Computed values

formula; case; functional; remark; maximum attractive force on the departing H atom [eV/Å]; outward normal displacement of H at peak force [Å]; polar ejection angle θ as the H clears the surface [deg]; lateral kinetic energy of the H atom as it clears the surface [eV]; instantaneous kinetic energy of the substrate atoms as the H breaks clear [eV]; maximum atomic displacement in the slab as the H atom clears the surface [Å]
bare p(2×2) buckled-dimer (100) surface of silicon modified by adding 6.8 HBr per square nanometer; recoil ejection of H from the surface, H coordinated to 1 Si of the surface and sitting 1.61 Å below the top atom, one run after a 4.032 eV kick straight out along the normal, lateral cell area 1.18 nm², 0 K; r2SCAN molecular dynamics; -; 2.96; 1.60; 10; 0.01; 0.10; 0.19
amorphous SiO2 with 2.1 OSiMe3/nm² and 2.1 OH/nm²; recoil ejection of H from the surface, H coordinated to 1 O of the surface and sitting 3.80 Å below the top atom, one run after a 8.55 eV kick straight out along the normal, lateral cell area 1.45 nm², 0 K; r2SCAN molecular dynamics; a learned potential made the glass; 4.86; 0.89; 37; 0.70; 0.70; 0.35